SnGe2S5Te [P1] / r²SCAN+D3(BJ) / hole mass (harmonic mean over directions) 0.844 m_e
Sn3Ti2S10 [P-3m1] / rVV10 / hole mass (harmonic mean over directions) 0.903 m_e
WMoSrBaO8 [I-4m2] / r²SCAN-L (remark: doubtful) / hole mass (harmonic mean over directions) 2.695 m_e
In3Al4Sb7 [R3m] / BLYP / hole mass (harmonic mean over directions) 0.080 m_e
Sn3CeO8 [Pm-3m] / r²SCAN / hole mass (harmonic mean over directions) 1.514 m_e
OsAs4 [C222_1] / TASK / hole mass (harmonic mean over directions) 0.454 m_e
AlGaNP [Pmc2_1] / r²SCAN / hole mass (harmonic mean over directions) 0.478 m_e
Al2PAs [R3m] / SCAN / hole mass (harmonic mean over directions) 0.304 m_e
Al2CdBa2O6 [C2/m] / HISS (remark: doubtful) / hole mass (harmonic mean over directions) 1.339 m_e
ZrTi2S5Se [Cm] / r²SCAN (remark: doubtful: the gap is so narrow that the bands may be inverted) / hole mass (harmonic mean over directions) 0.244 m_e
YAgPb2S4 [P2/m] / TM (remark: doubtful) / hole mass (harmonic mean over directions) 0.420 m_e
Bi4O2S2TeSe [Cm] / GGA-PBEsol / hole mass (harmonic mean over directions) 0.533 m_e
KN3 [R-3m] / BLYP+D3(BJ) / hole mass (harmonic mean over directions) 1.971 m_e / elastic constant C11 22.43 GPa / elastic constant C12 15.27 GPa / elastic constant C13 23.41 GPa / elastic constant C33 61.31 GPa
InTlBr2Cl [P1] / GGA-PBEsol (remark: doubtful) / hole mass (harmonic mean over directions) 0.820 m_e
Th2ZnMgN4 [Pmm2] / TASK / hole mass (harmonic mean over directions) 1.368 m_e
HfTi3N4Br4 [Pm] / LDA / hole mass (harmonic mean over directions) 1.182 m_e
Rb2AcYTe3S [Pm] / GGA-PBEsol / hole mass (harmonic mean over directions) 0.418 m_e / shear modulus (Hill average) 15.81 GPa / Young's modulus (Hill average) 39.56 GPa / highest zone-centre vibration of the computed cell 207.2 cm⁻¹ / energy of mixing from Rb2AcYTe4 and Rb2AcYS4 in the P2/m structure 36.36 meV/atom / Poisson's ratio (Hill average) 0.251
ZrPt2S5Se [Cm] / SCAN+rVV10 / hole mass (harmonic mean over directions) 0.363 m_e
PtTi2HfS8 [C2/m] / MVS / hole mass (harmonic mean over directions) 0.497 m_e
Zn3HgTeS3 [Cm] / WC / hole mass (harmonic mean over directions) 0.265 m_e / energy of mixing from HgZn3S4 and HgZn3Te4 in the Cm structure 25.86 meV/atom
Al5As4Sb [R3m] / MGGAC / hole mass (harmonic mean over directions) 0.347 m_e
HfAg3F7 [Cm] / GGA-PBEsol (remark: doubtful) / hole mass (harmonic mean over directions) 5.615 m_e
SnRbP [R3m] / PBEsol+D3(BJ) / hole mass (harmonic mean over directions) 0.276 m_e
Sb2InGaS6 [R3] / GGA-PBEsol / hole mass (harmonic mean over directions) 0.600 m_e / highest zone-centre vibration of the computed cell 310.8 cm⁻¹
Pb4Se2TeS [Cm] / GAM / hole mass (harmonic mean over directions) 0.891 m_e / energy of mixing from Pb2SeTe and Pb2SeS in the C2/m structure -1.045 meV/atom
TaCa2KO5 [Immm] / HSE (remark: doubtful) / hole mass (harmonic mean over directions) 1.960 m_e
Sr4AsBiO [I4mm] / optPBE-vdW (remark: doubtful) / hole mass (harmonic mean over directions) 0.270 m_e
InYNa2O4 [P2/m] / HSE (remark: doubtful) / hole mass (harmonic mean over directions) 1.255 m_e
Hg3PbS3Te [Pmn21] / r²SCAN / hole mass (harmonic mean over directions) 0.600 m_e
LiRhSe2 [R-3m] / r²SCAN / hole mass (harmonic mean over directions) 2.043 m_e
Hg3BeS4 [P-43m] / GGA-PBEsol / hole mass (harmonic mean over directions) 0.870 m_e / shear modulus (Hill average) 22.97 GPa / Young's modulus (Hill average) 61.94 GPa / elastic constant C11 86.51 GPa / elastic constant C12 58.87 GPa
SnZn2GeN4 [I-4] / r²SCAN / hole mass (harmonic mean over directions) 0.315 m_e